formula & symmetry & theory & result \\
\hline
K$_3$Rh(C$_2$O$_4$)$_2$Cl$_2$·4H$_2$O & C2/m & r2SCAN & average net Bader charge per K atom 0.90 e; average net Bader charge per Rh atom 1.30 e; average net Bader charge per H atom 0.60 e; average net Bader charge per C atom 1.72 e; average net Bader charge per O atom -1.21 e; average net Bader charge per Cl atom -0.59 e \\
MgPt$_3$O$_8$ & R-3m & r²SCAN+rVV10 & average net Bader charge per Mg atom 1.77 e; average net Bader charge per Pt atom 1.75 e; average net Bader charge per O atom -0.88 e \\
Ti$_5$CSb$_3$ & P6$_3$/mcm & r2SCAN & average net Bader charge per Ti atom 1.25 e; average net Bader charge per C atom -1.91 e; average net Bader charge per Sb atom -1.44 e \\
Y$_6$Se$_5$S & C2/m & r2SCAN & average net Bader charge per Y atom 1.68 e; average net Bader charge per Se atom -1.59 e; average net Bader charge per S atom -2.12 e \\
Pt4Cu15Au & P4/mmm & r2SCAN & average net Bader charge per Pt atom -0.69 e; average net Bader charge per Cu atom 0.22 e; average net Bader charge per Au atom -0.57 e \\
C13H10ClI2N & C2/c & r²SCAN+rVV10 & average net Bader charge per C atom 0.06 e; average net Bader charge per H atom 0.14 e; average net Bader charge per N atom -1.37 e; average net Bader charge per I atom -0.06 e; average net Bader charge per Cl atom -0.64 e \\
In$_8$GaSn$_5$ & I-4 & r2SCAN & average net Bader charge per In atom 0.12 e; average net Bader charge per Ga atom -0.18 e; average net Bader charge per Sn atom -0.16 e \\
BaNb2F12 & P1 & r2SCAN & average net Bader charge per Ba atom 1.80 e; average net Bader charge per Nb atom 3.15 e; average net Bader charge per F atom -0.67 e \\
(O$_2$)Zn$_2$F$_5$ & Cmmm & r2SCAN & average net Bader charge per Zn atom 1.57 e; average net Bader charge per O atom 0.22 e; average net Bader charge per F atom -0.72 e \\
ScTi2Sn & Cmcm & r2SCAN & average net Bader charge per Sc atom 1.47 e; average net Bader charge per Sn atom -2.06 e \\
MoPd$_4$Au & Pmmm & r2SCAN & average net Bader charge per Mo atom 0.92 e; average net Bader charge per Pd atom -0.19 e; average net Bader charge per Au atom -0.16 e \\
La$_2$GaSi & Amm2 & r2SCAN & average net Bader charge per La atom 1.24 e; average net Bader charge per Ga atom -1.05 e; average net Bader charge per Si atom -1.44 e \\
LaCrTaO6 & P-31c & r²SCAN+U & average net Bader charge per La atom 2.31 e; average net Bader charge per Cr atom 2.10 e; average net Bader charge per Ta atom 3.00 e; average net Bader charge per O atom -1.23 e \\
SrAu$_2$Al & Pnma & r2SCAN & average net Bader charge per Sr atom 1.45 e; average net Bader charge per Au atom -1.61 e; average net Bader charge per Al atom 1.76 e \\
Mn3Fe2SiC & Cmcm & r2SCAN & average net Bader charge per Mn atom 0.54 e; average net Bader charge per Fe atom 0.08 e; average net Bader charge per Si atom -0.42 e; average net Bader charge per C atom -1.37 e \\
Ca$_5$AuPb$_4$ & P4/mmm & r2SCAN & average net Bader charge per Ca atom 1.34 e; average net Bader charge per Au atom -1.46 e; average net Bader charge per Pb atom -1.31 e \\
KSbTeO$_6$ & P312 & r2SCAN & average net Bader charge per K atom 0.90 e; average net Bader charge per Sb atom 3.04 e; average net Bader charge per Te atom 3.39 e; average net Bader charge per O atom -1.22 e \\
Ta2Nb3Al & Cmmm & r2SCAN & average net Bader charge per Ta atom -0.10 e; average net Bader charge per Nb atom 0.12 e; average net Bader charge per Al atom -0.18 e \\
Mg4AgIn3 & P4/mmm & r2SCAN & average net Bader charge per Mg atom 1.47 e; average net Bader charge per Ag atom -1.81 e; average net Bader charge per In atom -1.35 e \\
CaAg$_2$BiSb & P4/nmm & r²SCAN+rVV10 & average net Bader charge per Ca atom 1.47 e; average net Bader charge per Ag atom -0.29 e; average net Bader charge per Bi atom -0.14 e; average net Bader charge per Sb atom -0.76 e \\
C$_{16}$H$_{34}$N$_6$O$_4$S$_2$ & P-1 & r²SCAN+rVV10 & average net Bader charge per C atom 0.43 e; average net Bader charge per H atom 0.12 e; average net Bader charge per O atom -1.13 e; average net Bader charge per N atom -1.02 e; average net Bader charge per S atom -0.13 e \\
La$_2$Ti$_2$O$_5$S$_2$ & I4/mmm & r2SCAN & average net Bader charge per La atom 2.01 e; average net Bader charge per Ti atom 2.32 e; average net Bader charge per O atom -1.22 e; average net Bader charge per S atom -1.26 e \\
Ac$_2$NHTe & I-4m2 & r2SCAN & average net Bader charge per Ac atom 1.95 e; average net Bader charge per N atom -1.85 e; average net Bader charge per H atom -0.69 e; average net Bader charge per Te atom -1.37 e \\
BaMnO$_4$ (barium manganate(VI)) & P2$_1$2$_1$2$_1$ & r²SCAN+U & average net Bader charge per Ba atom 1.70 e; average net Bader charge per Mn atom 2.01 e; average net Bader charge per O atom -0.93 e \\
Zr$_2$TiIn & C2/m & r2SCAN & average net Bader charge per Zr atom 0.56 e; average net Bader charge per Ti atom 0.35 e; average net Bader charge per In atom -1.47 e \\
RbIrF$_6$ (rubidium hexafluoroiridate(V)) & R-3m & r2SCAN & average net Bader charge per Rb atom 0.95 e; average net Bader charge per Ir atom 2.51 e; average net Bader charge per F atom -0.58 e \\
Mn$_4$FeNi$_{15}$ & P4/mmm & r2SCAN & average net Bader charge per Mn atom 0.68 e; average net Bader charge per Fe atom 0.52 e; average net Bader charge per Ni atom -0.22 e \\
HfSe & P-6m2 & r2SCAN & average net Bader charge per Hf atom 1.35 e; average net Bader charge per Se atom -1.35 e \\
CaHgGa$_2$Cl$_8$ & R-3 & r²SCAN+rVV10 & average net Bader charge per Ca atom 1.62 e; average net Bader charge per Hg atom 0.02 e; average net Bader charge per Ga atom 1.67 e; average net Bader charge per Cl atom -0.62 e \\
La3Pt2Ag2Ge4 & Immm & r2SCAN & average net Bader charge per La atom 1.64 e; average net Bader charge per Pt atom -1.33 e; average net Bader charge per Ag atom -0.29 e; average net Bader charge per Ge atom -0.42 e \\
MoMnCo$_6$ & Pmm2 & r2SCAN & average net Bader charge per Mo atom 0.56 e; average net Bader charge per Mn atom 0.56 e; average net Bader charge per Co atom -0.19 e \\
VFeCo & I4mm & r2SCAN & average net Bader charge per V atom 0.91 e; average net Bader charge per Fe atom -0.30 e; average net Bader charge per Co atom -0.61 e \\